Simulation summary

According to TASK, arsenic vacancy near the interface of (110)-oriented In0.5Ga0.5As with Al2O3 (distance into In0.5Ga0.5As from interface 2 of 9.1 Å, interface 2 being the lower (110) face of In0.5Ga0.5As against Al2O3, neighbours 2 Ga + 2 In) (remark: one site in one model; the same calculation in HSE06 missed its lab check) has a +1/-1 CTL relative to the In0.5Ga0.5As VBM of 0.56 eV. According to TASK, a Ga vacancy near the interface of pseudomorphic In0.5Ga0.5As on InP(001) (2.3 Å into the In0.5Ga0.5As from interface 1, at a site bonded to 4 As) (remark: one site in one model; one charge is only metastable; the defect moves or rebonds away from this site; the same calculation in HSE06 missed its lab check) has a +3/+2 CTL relative to the In0.5Ga0.5As VBM of -0.05 eV.